Q: What does r2SCAN give for BaPd$_5$P$_3$ (Cmcm, no. 63)?
A: The plasma energy in r2SCAN is 2.55 eV, the resistivity at 300 K of a square wire 8 nm wide in r2SCAN is 67.5 μΩ cm, the phonon-limited resistivity at 77 K by Ziman's formula in r2SCAN is 16.07 μΩ cm, the Drude lifetime of the electrons at 300 K in r2SCAN is 8.6 fs, the rise of the phonon-limited resistivity with temperature at 300 K is 0.358 % per K and the ratio of the highest to the lowest resistivity by direction in r2SCAN is 3.43.

Task: estimate the r2SCAN+rVV10 result for rhodplumsite (Rh$_3$Pb$_2$S$_2$).
Answer: formation energy -0.47 eV per atom

Q: What does r2SCAN give for the (211) surface of mayenite electride (Ca$_6$Al$_7$O$_{16}$)?
A: The surface energy is 1.18 J/m².

Q: What does r2SCAN give for Ba$_4$Sn$_2$Bi$_5$ (I4/mmm, no. 139)?
A: The ratio of the second-greatest to the greatest of the three principal plasma energies is 1, the share of sunlight that a flat surface absorbs is 36 %, the transmittance of daylight through a film 10 nm thick is 63 %, the plasmonic quality −ε1/ε2 at 633 nm is 0.95, the reflectance at 633 nm is 68 % and the contrast of the reflectance between polarisations at 633 nm is 53 points.

Q: What does HSE06 give for BiScO4 (P21212)?
A: The magnetic moment is 0.00 μB per atom.

Q: What does r2SCAN give for Hf$_2$Pt$_3$Zn (P4mm, no. 99)?
A: The formation energy is -1.05 eV per atom.

Task: estimate the GW (G0W0 from r2SCAN) result for AgPS (Pnma, no. 62) (start: r²SCAN).
Answer: calculated band gap 0.96 eV

Task: estimate the r2SCAN result for Ba2Bi2O5 (P21/c).
Answer: lattice thermal conductivity along a at 300 K by the Boltzmann equation in r2SCAN 1.36 W/(m K), lattice thermal conductivity along b at 300 K by the Boltzmann equation in r2SCAN 1.25 W/(m K), lattice thermal conductivity along c at 300 K by the Boltzmann equation in r2SCAN 1.35 W/(m K), free path beyond which half of the heat is carried at 300 K by the Boltzmann equation in r2SCAN 5.1 nm, mean lattice thermal conductivity with one isotope of each element at 300 K by the Boltzmann equation in r2SCAN 1.29 W/(m K) and share of the heat-carrying phonons' scattering that is by four-phonon collisions at 300 K by the Boltzmann equation in r2SCAN 14.8 %

Q: What does Boltzmann equation in r2SCAN+rVV10, with Ga's mass set to 114.8 give for ScGaS$_3$ (Cmc2$_1$, no. 36) (temperature: 300, mass of: Ga, mass: 114.8)?
A: The mean lattice thermal conductivity at 300 K by the Boltzmann equation in r2SCAN, with one element's mass changed is 7.39 W/(m K), the lattice thermal conductivity in its best direction at 300 K by the Boltzmann equation in r2SCAN, with one element's mass changed is 12.48 W/(m K), the lattice thermal conductivity in its worst direction at 300 K by the Boltzmann equation in r2SCAN, with one element's mass changed is 1.54 W/(m K), the ratio of the best direction's lattice thermal conductivity to the worst's at 300 K by the Boltzmann equation in r2SCAN, with one element's mass changed is 8.10, the mean lattice thermal conductivity with one isotope of each element at 300 K by the Boltzmann equation in r2SCAN, with one element's mass changed is 7.46 W/(m K) and the mean width of the phonons, as a share of their frequency, at 300 K by the Boltzmann equation in r2SCAN, with one element's mass changed is 1.55 %.

Q: What does HSE06 give for Cu$_2$CdSnSeS$_3$ (Cm, no. 8)?
A: The calculated band gap is 1.08 eV.

Q: What does r2SCANh, of the electrons alone, at long wavelengths give for AgZn$_2$GaSe$_4$ (I$\bar{4}$, no. 82)?
A: The birefringence is 0.014 and the refractive index is 2.573.

Task: estimate the r2SCAN+U+rVV10 result for TiCl$_2$F (Immm, no. 71).
Answer: bulk modulus 33 GPa